Within HSE06, the NbMoSi(001) surface (space group Pnma) (16.1 Å slab) is found to have an electron work function of 4.49 eV. The (100) surface of AgSbSe3 (space group C2/m) (20.4 Å film) was studied in HSE12s, where its electron work function equals 5.51 eV. Within PBEsol, the Ca2RhAl3(10-10) surface (space group P63/mmc) (4.8 Å slab) is found to have an electron work function of 2.96 eV. Within HSE06, a film with its surfaces parallel to the (101) planes of CaCu4Zn4 (~11 Å thick, indexed on the ordered crystal's axes) is found to have an electron work function of 4.06 eV. Within r2SCAN, the LaAu2ZnAl(100) surface (space group I-4m2) (4.2 Å slab) is found to have an electron work function of 3.93 eV. Within r2SCAN, the (001) surface of CaPtGa2 (space group Cmcm) (13.8 Å film) is found to have an electron work function of 4.19 eV. the SrNi2Ga2(100) surface (space group I4/mmm) (12.4 Å slab) was studied in PBEsol, where its electron work function equals 3.69 eV. the NiAu3(110) surface (space group P4/mmm) (8.2 Å slab) was studied in PBEsol, where its electron work function equals 5.28 eV. the Sc6Sn2O(111) surface (space group Fm-3m) (20.5 Å slab) was studied in r2SCAN, where its electron work function equals 3.84 eV. A film with its surfaces parallel to the (110) planes of RuIr8 (t_film ≈ 12 Å, surface ∥ parent {100}_cubic, outermost Ir → Co) was studied in PBEsol, where its electron work function equals 4.50 eV. Within vdW-DF3-opt2, the (010) surface of Ba6NO3F2 (space group C2/m) (17.6 Å film) is found to have an electron work function of 2.46 eV. the Ti2InN MAX phase(10-10) surface (5.3 Å slab) was studied in LDA, where its electron work function equals 4.11 eV. the PtBi2Se(11-20) surface (space group R-3m) (7.9 Å slab) was studied in TM, where its electron work function equals 4.26 eV. Within v2-sregTM, the LaIr2B2C(100) surface (space group I4/mmm) (9.6 Å slab) is found to have an electron work function of 4.13 eV. The (100) surface of In4SnTe5 (space group I4/mmm) (8.8 Å film) was studied in r²SCAN+D3(BJ)+SOC, where its electron work function equals 4.50 eV. the InAlAsSb(100) surface (space group Pmmn) (22.5 Å slab) was studied in HISS, where its electron work function equals 4.28 eV.